First-principles data

With r²SCAN, we obtain for TlCl3 [Fdd2] a volume of 30 Å^3/atom.